First-principles data

Q: What does r2SCAN-D4//ωB97X-D3(BJ) give for the gas-phase ion-pair formation e⁻ + MoO2Cl2(py) → MoOCl2(py)⁺ + O⁻ + e⁻ (py: pyridine) (remark: not checked against measurements)?
A: The minimum energy thermochemically required for the reaction at 0 K is 11.20 eV.